| Formula | Symmetry | Theory | DMC correction to the cohesive energy [eV per atom] |
|---|---|---|---|
| Ca2SBr2 | R-3m | diffusion Monte Carlo on cohesion (with LDA's fixed nodes, against r²SCAN+rVV10) | -0.15 |
| LiYTeSe | R3m | diffusion Monte Carlo on cohesion (with LDA's fixed nodes, against r²SCAN+rVV10) | 0.00 |